Simulation summary

SrIr4Si2 (P42/mnm, no. 136) by r2SCAN => cell volume per atom 16 Å³ per atom
Ca4Au3Si (Pmm2, no. 25) by r2SCAN => cell volume per atom 25 Å³ per atom
Rb2Hg2UBr6 (C2/m, no. 12) by r2SCAN+rVV10 => cell volume per atom 38 Å³ per atom
RbZnRhF6 (Imma) by r2SCAN => cell volume per atom 15 Å³ per atom